Rh4PtAl5 in P4/mmm, no. 123
functional: DFT (PBEsol)
remark: without LO-TO splitting
top zone-centre optical mode: 401 cm^-1

Zr3CuAl3Ge2 in P-62m, no. 189, Al_Ge^{0}, relative to the pure elements, supercell of 27 atoms
functional: DFT-LDA
remark: doubtful: it includes the strain energy of another functional's geometry
energy of formation: 0.66 eV

Sc2Zn2Sn, (100) film, around 10 Å in thickness, indices relative to the ordered structure's axes, outermost Sc exchanged for Lu
functional: DFT (PBEsol)
work function: 3.48 eV

Ba2Sr3In5Sn in P-6m2, no. 187
functional: HSE06 hybrid DFT
density of states N(E) averaged over approximately EF ± 0.4 eV: 0.311 states/eV per atom

TaWGeSi3 in P4mm, no. 99
functional: optB88-vdW
density of states N(E) averaged over approximately EF ± 0.4 eV: 0.242 states/eV per atom

pyrite-type GeN2, C_Ge, 1 of 16 replaced
functional: PET-OMAD-S (machine-learned potential)
energy of substitution: 5.47 eV

BaCa2ScTi2O9 in P-3m1, no. 164
functional: rMS-RPBEl
density of states N(E) averaged over approximately EF ± 0.4 eV: 0.425 states/eV per atom

MgHf2Ir3 in P4/mmm, (101) surface, 6.0 Å film
functional: r2SCAN+SOC
work function: 3.81 eV

TaWRu6 in P4/mmm, no. 123
functional: r2SCAN meta-GGA
density of states N(E) averaged over approximately EF ± 0.4 eV: 0.977 states/eV per atom

Li2TeS3 (001) in P21/c, no. 14, 7.7 Å thick film
functional: DFT (PBEsol)
surface formation energy: 0.27 J/m2

FeCo3Pd2 (10-10) in P-3m1, no. 164, 9.0 Å thick film
functional: r2SCAN meta-GGA
total magnetic moment per atom: 1.56 μB per atom

Sn2Si5Ge7 in I-4m2, no. 119
functional: HSE06 hybrid DFT
computed widest gap in the density of states around EF: 0.677 eV
computed HOMO-LUMO energy gap ΔEHL: 0.677 eV